First-principles data

Co15Ni8B6 in Fm-3m was studied in PBE, where its lattice constant a equals 10.41 Å.
GeScSb3Te7 in P3m1 was studied in rev-vdW-DF2, where its density equals 6.120 g/cm³, its mean distance to the nearest neighbour equals 2.978 Å, its lattice constant a equals 4.254 Å, its lattice constant c equals 23.82 Å and its mean distance from the Sc site to its 6 nearest neighbours equals 2.957 Å.
As measured, CoS2 (Pa-3) has a = 5.534 Å (pyrite) and a density of 4.732 g/cm³. Within PBEsol, cattierite (cobalt disulfide) is found to have a lattice constant a of 5.397 Å, a density of 5.199 g/cm³, a mean distance to the nearest neighbour of 2.206 Å, a shortest distance from Co to its first shell of neighbours of 2.252 Å and a longest distance from Co to its first shell of neighbours of 2.252 Å.
Within PBE+D3(BJ), trigonal ordered SnS₀.₅SeTe₀.₅ in P3m1 ((0001) biaxial strain, ε = -1%) is found to have a strain normal to the (0001) plane of 1.081 %.
CdSiTe2 in P-6m2 was studied in rev-vdW-DF2, where its volume equals 32.6 Å³ per atom.
Within MACE-MPA-0 (machine-learned potential), cubic Ni₂AgSn in F-43m is found to have an energy of formation of 0.10 eV per atom.
Within PET-MAD-S 1.6 (machine-learned potential), rhombohedral LiCuIBr in R3m (remark: without LO-TO splitting) is found to have a top optical phonon of 348 cm⁻¹.
Within PBE+U+D3(BJ)-ATM, tetragonal zirconium germanate (ZrGeO₄) in P4/nbm is found to have an elastic Debye temperature of 536.8 K.
Within vdW-DF-cx, hexagonal ZrSSe in P6₃mc is found to have a volume of 23.8 Å³ per atom.
zinc-blende ZnS in F-43m was studied in r2SCAN, where its energy relative to the P63mc structure equals -0.33 meV/atom.
Within PBEsol, orthorhombic MoW₂O₉ in Cmmm (-1.5% uniaxial deformation along [001]) is found to have a volume of 14.7 Å³ per atom.
Within PBE, Nb2C in P-3m1 (-0.75% uniaxial strain along [11-20]) is found to have a density of states within about 0.2 eV of the Fermi level of 0.453 states/eV per atom, an energy relative to the unstrained cell of 0.663 meV/atom and a uniaxial stress, positive in tension of -1.924 GPa.